DFT results

At the vdW-DF-cx level, TaMo2Si2C5 (P3m1) shows a D(E) averaged from about 0.2 eV below to about 0.2 eV above EF of 0.444 states/eV per atom. According to HSE03+SOC, HfCuAg3Zn (R3m) has a D(E) averaged from about 0.2 eV below to about 0.2 eV above EF of 0.211 states/eV per atom. At the GGA-PBEsol level, trigonal PtAuNi2Si2 (P3m1) shows a D(E) averaged from about 0.2 eV below to about 0.2 eV above EF of 0.376 states/eV per atom, a Hill-averaged shear modulus GH of 28.66 GPa, a polycrystalline Young's modulus (Hill) of 81.27 GPa, an elastic tensor component C11 of 253.6 GPa, an elastic tensor component C12 of 164.6 GPa and an elastic tensor component C13 of 130.1 GPa. According to optB88-vdW, Sc2Si (Cmcm) has a D(E) averaged from about 0.2 eV below to about 0.2 eV above EF of 0.640 states/eV per atom. According to GGA-PBEsol, orthorhombic CuAl7 (Cmmm) has a D(E) averaged from about 0.2 eV below to about 0.2 eV above EF of 0.344 states/eV per atom. At the LDA+SOC level, trigonal HfMo2SiC4 (P3m1) shows a D(E) averaged from about 0.2 eV below to about 0.2 eV above EF of 0.230 states/eV per atom. At the r²SCAN+rVV10 level, orthorhombic NbTiC (Pmmn) shows a D(E) averaged from about 0.2 eV below to about 0.2 eV above EF of 0.572 states/eV per atom. At the GGA-PBEsol level, orthorhombic MnCo2Sn3 (Cmmm) shows a D(E) averaged from about 0.2 eV below to about 0.2 eV above EF of 0.637 states/eV per atom, a degree of spin polarisation around EF of -15.24 %, a Hill-averaged shear modulus GH of 61.59 GPa, a polycrystalline Young's modulus (Hill) of 159.1 GPa, a largest local spin magnetic moment μ_spin of 2.591 μ_B and a ν_VRH of 0.291.